Calculated properties

## tetragonal Cd2SnSiP4 (#82), Au replacing Cd
the study of a defect (r²SCAN, against HSE06's band edges) results
E_form (mid-gap Fermi level, growth conditions favoring the defect): 0.61 eV

## cubic dicopper oxide (#224), B replacing O
the study of a defect (r²SCAN, against HSE06's band edges) results
E_form (mid-gap Fermi level, growth conditions favoring the defect): 5.67 eV

## tetragonal magnesium boron nitride (#123), P interstitial
the study of a defect (r²SCAN, against HSE06's band edges, with one trapped carrier's self-interaction removed) results
E_form (mid-gap Fermi level, growth conditions favoring the defect): 5.04 eV
energy to form the interstitial from its elemental reservoir at a mid-gap Fermi level: 3.75 eV

## wurtzite cadmium(II) sulfide, Cu interstitial
the study of a defect (r²SCAN+rVV10, against HSE06's band edges) results
E_form (mid-gap Fermi level, growth conditions favoring the defect): 0.67 eV
energy to form the interstitial from its elemental reservoir at a mid-gap Fermi level: 0.67 eV

## hexagonal Al5C3N (#194), P interstitial
the study of a defect (r²SCAN, against HSE06's band edges) results
E_form (mid-gap Fermi level, growth conditions favoring the defect): 4.03 eV
energy to form the interstitial from its elemental reservoir at a mid-gap Fermi level: 2.93 eV

## zircon-type lanthanum vanadate, Ti replacing vanadium
the study of a defect (r²SCAN, against HSE06's band edges, with one trapped carrier's self-interaction removed) results
E_form (mid-gap Fermi level, growth conditions favoring the defect): 0.96 eV

## monoclinic calcium molybdenum oxide CaMo2O7 (#4), Cu replacing Ca
the study of a defect (r²SCAN, against HSE06's band edges) results
E_form (mid-gap Fermi level, growth conditions favoring the defect): 0.18 eV

## orthorhombic InSiAs (#44), Na interstitial
the study of a defect (r²SCAN+rVV10, against HSE06's band edges) results
E_form (mid-gap Fermi level, growth conditions favoring the defect): 1.15 eV
energy to form the interstitial from its elemental reservoir at a mid-gap Fermi level: 0.45 eV